Simulation summary

ordered SnGe1.5Si0.5N4 [Imm2], bismuth-on-germanium substitution (4-fold site), 1 in 6 / DFT-r2SCAN / lattice constant a 6.016 Å / unit-cell edge length b 6.125 Å / c lattice constant 8.577 Å / average nearest-neighbor distance at the 4-coordinate dopant site 2.162 Å / relative change in mean atomic volume 5.310 %
(010) InLa2Ge surface [Amm2], 6.9 Å film / HSEsol / theoretical E_g 0.00 eV
ordered Mg0.25Cd0.5Hg0.25Te [Amm2] / AM05 / theoretical largest spacing between adjacent energy levels near the Fermi level 0.595 eV / theoretical electronic gap between occupied and empty levels 0.595 eV
SnZr4 [Imma], yttrium-on-zirconium substitution (11-fold site), 12.5% Y / DFT-HSE06 / density of states within about 0.4 eV of the Fermi energy 0.812 states/eV per atom